Simulation summary

WCaO₄ (C2/c), Ba_{Ca} defect, 1 out of 4 by r²SCAN => substitution energy 0.66 eV
Co₇Ti₄Ge₆ (Im-3m), Ta_{Ti} defect, 1 out of 8 by GGA-PBEsol => substitution energy 0.96 eV